rVV10 gives Te substituting for Se (Te(Se)) (site 2 of 5) in Se10Sn4Ta (P-3m1, #164) (1-in-30 replacement) (remark: doubtful) a density of states within about 0.4 eV of the Fermi level of 0.276 states/eV per atom. r²SCAN+rVV10 gives PdV7 (I4/mmm, #139) a density of states within about 0.4 eV of the Fermi level of 0.984 states/eV per atom. PBEsol predicts that Mg substituting for Na (Mg(Na)) (next to 8 Na) in ordered Na0.625Li0.375 (Im-3m, #229) (1-in-20 replacement) has a density of states within about 0.4 eV of the Fermi level of 0.501 states/eV per atom. PBEsol gives neutral antisite W on the Ti sublattice (W(Ti)) in TiW2 (I4/mmm, #139) (supercell of 27 atoms) a density of states within about 0.4 eV of the Fermi level of 0.872 states/eV per atom. OFR2 predicts that Sn substituting for Bi (Sn(Bi)) in Bi2FeZr6 (P31m, #157) (1-in-6 replacement) (remark: doubtful: the cells may differ in a second way, such as a distortion that only some of them made, so their differences needn't come from the stated change) has a density of states within about 0.4 eV of the Fermi level of 0.951 states/eV per atom. r2SCAN gives a neutral N interstitial in CaLa2CSn (P4/mmm) (30-atom cell) a density of states within about 0.4 eV of the Fermi level of 0.326 states/eV per atom. optB88-vdW gives Ni3RuSi8 (Fmmm, #69) a density of states within about 0.4 eV of the Fermi level of 0.228 states/eV per atom. HSEsol predicts that Zr2Ga (P63/mmc) has a density of states within about 0.4 eV of the Fermi level of 0.738 states/eV per atom. WC gives a neutral La vacancy (8-fold site) in La3In3Ga (P-1) (28-atom cell) a density of states within about 0.4 eV of the Fermi level of 0.905 states/eV per atom. OFR2 predicts that TiNb2Sn (P42/mmc) has a density of states within about 0.4 eV of the Fermi level of 1.219 states/eV per atom. LDA gives Na substituting for Ta in C15 TaV2 (Fd-3m) (1 in 8) (remark: doubtful) a density of states within about 0.4 eV of the Fermi level of 1.212 states/eV per atom. vdW-DF predicts that Ge6Os7Sc4 (Im-3m, #229) has a density of states within about 0.4 eV of the Fermi level of 0.724 states/eV per atom. rev-vdW-DF2 gives FePdP (P4/nmm) a density of states within about 0.4 eV of the Fermi level of 0.966 states/eV per atom. r2SCAN predicts that Y substituting for La (Y(La)) in La2Ni9Si (Cmmm, #65) (1-in-6 replacement) has a density of states within about 0.4 eV of the Fermi level of 0.863 states/eV per atom. LDA+U predicts that a neutral interstitial O atom (O(i)) in Au2BaMgZn2 (C2/m, #12) (supercell of 24 atoms) has a density of states within about 0.4 eV of the Fermi level of 0.392 states/eV per atom. PBEsol predicts that a neutral Pt-on-Cu antisite (next to 3 Au, 3 Cu and 6 Pt) in Pt3Au2Cu4 (C2/m) (36-atom cell) has a density of states within about 0.4 eV of the Fermi level of 0.522 states/eV per atom. HSE06 gives neutral antisite Sc on the Co sublattice (Sc(Co)) in Co2Sc5Te (Fmmm, #69) (supercell of 32 atoms) a density of states within about 0.4 eV of the Fermi level of 0.571 states/eV per atom. HSE06 gives a sheet of ordered NiTe0.5Se1.5 a density of states within about 0.4 eV of the Fermi level of 0.248 states/eV per atom. PBEsol gives BaCa3Sr2 (P4/mmm, #123) a density of states within about 0.4 eV of the Fermi level of 1.442 states/eV per atom. SOGGA predicts that In3AsSb2 (P1) has a density of states within about 0.4 eV of the Fermi level of 0.378 states/eV per atom. MS2 predicts that MnFe3Au8Zn4 (Pm-3m) has a density of states within about 0.4 eV of the Fermi level of 0.468 states/eV per atom, a spin polarisation near the Fermi level of -40.22 % and a largest spin moment on one atom of 3.878 μB. PBEsol predicts that a neutral Li interstitial in HgBa2CuO4 (P4/mmm) (32-atom cell) has a density of states within about 0.4 eV of the Fermi level of 0.230 states/eV per atom. BEEF-vdW gives Ta substituting for vanadium (Ta(V)) (6-fold site) in ordered MoVS0.5Te3.5 (P3m1, #156) (1-in-6 replacement) a density of states within about 0.4 eV of the Fermi level of 0.432 states/eV per atom, a spin polarisation near the Fermi level of 11.60 %, a net spin moment of the cell of 5.98 μB and a largest spin moment on one atom of 1.243 μB. rVV10 predicts that Te substituting for Se (Te(Se)) (next to 1 Hf and 2 Ta) in Hf2Se8TaTi (C2/m, #12) (1-in-24 replacement) has a density of states within about 0.4 eV of the Fermi level of 0.401 states/eV per atom. HSE06 predicts that Ni2Al3 (I4/mmm) has a density of states within about 0.4 eV of the Fermi level of 0.199 states/eV per atom. r²SCAN+rVV10 predicts that BCPdY (P4/nmm, #129) has a density of states within about 0.4 eV of the Fermi level of 0.199 states/eV per atom. optB88-vdW predicts that Ca3LaMg4 (P4/mmm, #123) has a density of states within about 0.4 eV of the Fermi level of 0.901 states/eV per atom. HSE12s gives a neutral Ga-on-Ge antisite in La3FeGa3Ge2 (P31m) (27-atom cell) a density of states within about 0.4 eV of the Fermi level of 0.441 states/eV per atom. HSE06 predicts that Pb substituting for Al in Al2C (P-3m1) (1 in 18) has a density of states within about 0.4 eV of the Fermi level of 0.096 states/eV per atom. r2SCAN gives the neutral Ba vacancy (V(Ba)) (next to 3 Br, 1 Pd and 2 Pt) in Ba4Br2PdPt (P2/m, #10) (supercell of 32 atoms) a density of states within about 0.4 eV of the Fermi level of 0.509 states/eV per atom. HISS predicts that Cu substituting for Au (Cu(Au)) (next to 11 Au and 1 Ti) in Au8Ti (I4/mmm, #139) (1-in-24 replacement) has a density of states within about 0.4 eV of the Fermi level of 0.399 states/eV per atom. N12 gives I substituting for Se (I(Se)) (next to 1 Hf and 2 Ti) in a sheet of HfSe8Ti2V (1-in-16 replacement) a density of states within about 0.4 eV of the Fermi level of 0.448 states/eV per atom, a spin polarisation near the Fermi level of 54.94 %, a net spin moment of the cell of 3.27 μB and a largest spin moment on one atom of 1.350 μB.